Computed values

Compound, Space group, Functional, Formation energy from the elements [eV per atom]
Cr2TeSe, "P-6m2, #187", r2SCAN, -0.50
Ca2TaTe4, "Cm, #8", r2SCAN, -1.22
Hf4CoC2, "Cmcm, #63", r2SCAN, -0.70
HgBeO2, "P4_12_12, #92", r2SCAN+rVV10, -1.60
CsLiMgCl4, "P6_3, #173", r2SCAN, -2.16
Mn2Pd, "Pnma, #62", r2SCAN, -0.33
NaSr3Nb6W3Te3O36, P1, r2SCAN, -2.39
Ce3EuErN5, "P-3m1, #164", r2SCAN, -1.69
TiAlAs2, "Pnma, #62", r2SCAN+rVV10, -0.52
AuSnF3, P-1, r2SCAN+rVV10, -2.07
Ca2Fe2TaN5, "P2_1/c, #14", r2SCAN, -0.89
Nb5Fe3, "C2/m, #12", r2SCAN, 0.14